Calculations on ferroelectric LiNbO$_{3}$ (space group No. 161) with LDA yield an energy per atom referenced to the R$\bar{3}$c structure of -25.14 meV atom⁻¹.

With PBE, we obtain for CuNbO$_{3}$ (space group No. 12) an energy per atom referenced to the R$\bar{3}$c structure of -53.32 meV atom⁻¹.